DFT results

crystal & symmetry & method & result \\
\hline
Ba2MgSi & P4/nmm & GGA-PBE & density 3.69 g/cm³; energy above competing phases 40 meV/atom; cohesive energy 2.72 eV/atom; states at Fermi level 0.45 per eV per atom \\
NbNBr2 & P4bm & r2SCAN+rVV10 & density 4.34 g/cm³; energy above competing phases 383 meV/atom; cohesive energy 4.31 eV/atom \\